crystal & system & method & remark & ⁷¹Ga QCC (C_Q) [MHz] \\
\hline
amorphous In-Ga-Zn oxide (In:Ga:Zn = 1:2:1) & Ga atom (bonded to 5 O at 1.86 to 2.14 Å), defect-free, quenched sample 2 & HSE06 on r2SCAN geometries & such values missed their lab check; a learned potential made the glass & 12.8 \\